Formula  Symmetry  System  Functional  Remark  Ionisation energy [eV]
Rb1 Sb1(1 0 0) surface  #19  10.8 Å thick  r2SCAN  -  3.07
In8 S2 Se5 Te1  #6  ultrathin sheet, 1L  r2SCAN+D3(BJ)  doubtful  6.06
Cl5 Cs2 F1 Ir1(1 0 0) surface  #107  7.1 Å thick  r2SCAN+D3(BJ)  -  6.10
As2 Te3  -  ultrathin sheet  revTPSS  -  4.94
MgZn3SeTe3  Cm  (010) surface, 10.7 Å film  BEEF-vdW  -  5.65
Cd3 S3 Se1 Zn1(0 1 0) surface  #8  4.1 Å thick  optB88-vdW  -  6.32
KNaMoO2F4  P4/nmm  (100) surface, 9.0 Å film  HSE06  -  8.02
Pb3 Se4 Sn1  -  (110)-oriented film, thickness ≈ 12 Å, indexed as {100} in the underlying cubic cell, Ge substituted for the outermost Sn  PBEsol  -  4.46